With scalar-relativistic r2SCAN, we obtain for a two-atom system of uncharged Ne and Se in free space (lowest electronic state found, interaction energy divided by the bare nuclear Coulomb repulsion) (remark: not checked against measurements) a V(r)/[Z₁Z₂e²/(4πε₀r)] at a separation of 1.6 Å of 0.00145, a V(r)/[Z₁Z₂e²/(4πε₀r)] at a separation of 1.8 Å of 0.000978, a V(r)/[Z₁Z₂e²/(4πε₀r)] at a separation of 2 Å of 0.000630, a V(r)/[Z₁Z₂e²/(4πε₀r)] at a separation of 2.2 Å of 0.000337, a V(r)/[Z₁Z₂e²/(4πε₀r)] at a separation of 2.4 Å of 0.000172 and a V(r)/[Z₁Z₂e²/(4πε₀r)] at a separation of 2.6 Å of 8.18e-05.
With scalar-relativistic r2SCAN, we obtain for a two-atom system of uncharged Sc and Pd in free space (lowest electronic state found, interaction energy divided by the bare nuclear Coulomb repulsion) (remark: not checked against measurements) a V(r)/[Z₁Z₂e²/(4πε₀r)] at a separation of 0.6 Å of 0.0411, a V(r)/[Z₁Z₂e²/(4πε₀r)] at a separation of 0.7 Å of 0.0271, a V(r)/[Z₁Z₂e²/(4πε₀r)] at a separation of 0.8 Å of 0.0178, a V(r)/[Z₁Z₂e²/(4πε₀r)] at a separation of 0.9 Å of 0.0118, a V(r)/[Z₁Z₂e²/(4πε₀r)] at a separation of 1 Å of 0.00800 and a V(r)/[Z₁Z₂e²/(4πε₀r)] at a separation of 1.1 Å of 0.00539.